Calculated properties

With DFT-HSE06, we obtain for the (100) surface of ZrTaC2 (space group P4/nmm) (slab thickness = 4.8 Å) (remark: doubtful: it includes the strain energy of another functional's geometry) a surface energy of 3.67 J/m².
With DFT-PBEsol, we obtain for the (10-10) surface of PdAuIn2 (space group P-3m1) (10.9 Å film) a surface energy of 0.83 J/m².
Calculations on the (110) surface of TiVRuSn (space group F-43m) (slab thickness = 4.4 Å) with vdW-DF-cx (remark: doubtful: it includes the strain energy of another functional's geometry) yield a surface energy of 2.09 J/m².
With DFT (LDA), we obtain for the (100) surface of Cs2SnBr4I2 (space group I4/mmm) (slab thickness = 11.9 Å) (remark: doubtful: it includes the strain energy of another functional's geometry) a surface energy of 0.16 J/m².